| Compound | Symmetry | Theory | Cell volume per atom [Å^3/atom] |
|---|---|---|---|
| In2Zn5Te8 | I-4m2 | r2SCAN+rVV10 | 30.7 |